Computed values

Calculations on the Fe_i defect in GaN (energetically preferred configuration in each charge state) with HSE06 (remark: not checked against measurements) yield a ΔEf (q = +3, EF = E_VBM) at a hydrostatic volume change ΔV/V0 = -1.5% of 276 meV, a ΔEf (q = +3, EF = E_VBM) at a hydrostatic volume change ΔV/V0 = +1.5% of -270 meV, a formation energy at -2% (001) biaxial strain relative to the unstrained crystal, charge state +3, Fermi level at the valence band maximum of 791 meV, a formation energy at +2% (001) biaxial strain relative to the unstrained crystal, charge state +3, Fermi level at the valence band maximum of -328 meV, an E_form(ε = -1%) − E_form(ε = 0), uniaxial σ ∥ [100], q = +3, EF = EV, lowest-energy orientation of 240 meV and an E_form(ε = +1%) − E_form(ε = 0), uniaxial σ ∥ [100], q = +3, EF = EV, lowest-energy orientation of -22 meV.
With r²SCAN, we obtain for a Zn atom (bonded to 5 O; 3.65 Å from the defect) at an O vacancy (charge +2; the missing O was bonded to 1 In and 2 Zn; nearest metals Zn at 2.2 Å, In at 2.6 Å, Zn at 2.9 Å, Zn at 3.2 Å and In at 3.2 Å) in amorphous mixed oxide of indium, gallium and zinc in the atomic proportions 3:1:2 (remark: such values missed their lab check; a learned potential made the glass; the sign means little, as η is near 1) a ⁶⁷Zn quadrupole coupling constant (C_Q) of -30.1 MHz and a ηQ of 0.91.